| Formula | Case | Method | Remark | E_seg at the most stable site (reference: most stable site in bulk Ru, negative = bound) [eV] |
|---|---|---|---|---|
| C at the symmetric tilt GB in hcp Ru with boundary plane (112̄1) and tilt axis [11̄00] | 1.19 solute atoms per nm² | RPBE | the same calculation in r2SCAN missed its lab check | -0.30 |